LAK on r2SCAN geometries predicts that a Zn atom (bonded to 4 O at 1.92 to 2.02 Å) in non-crystalline InGaZnO4 (melt-quench model no. 7, without defects) (remark: such values missed their lab check; a learned potential made the glass; the sign means little, as η is near 1) has a C_Q(⁶⁷Zn) of -25.9 MHz.